Simulation summary

(010)-oriented NiV2O6 surface (Amm2), 10.7 Å thick film / DFT (PBEsol) / surface formation energy: 0.36 J m⁻²
(11-20)-oriented SrCaAu2Ga2 surface (P-3m1), 9.1 Å thick film / PET-MAD-S 1.6 (machine-learned potential) / surface formation energy: 0.92 J m⁻²
(10-11)-oriented PtAg2 surface (P-3m1), 6.9 Å thick film / hybrid DFT (HSE06) (remark: doubtful: it includes the strain energy of another functional's geometry) / surface formation energy: 1.31 J m⁻²
(11-20)-oriented PbSn2Se2Te surface (P3m1), 6.5 Å thick film / PET-OMat-S (machine-learned potential) / surface formation energy: 0.34 J m⁻²